DFT results

Formula, System, Method, Remark, (+/0) donor level below the conduction band [eV], (0/−) acceptor level below the conduction band [eV], (+/0) donor level above the valence band [eV], (0/−) acceptor level above the valence band [eV]
N_O in low-density a-InGaZnO₄ (5.24 g/cm³), "oxygen site, original nearest neighbors: Zn 2.00 Å, In 2.04 Å, In 2.05 Å", DD-PBE0, "a learned potential made the glass; not checked against measurements, and a related check on crystals missed; a single hole may be bound too weakly; one site in one model", 1.04, 1.30, 2.63, 2.37